Q: What does r2SCAN+rVV10 give for KGeI3 (space group Pna21) (remark: without LO-TO splitting)?
A: The highest phonon wavenumber at q = 0 (without LO–TO splitting) is 173 1/cm.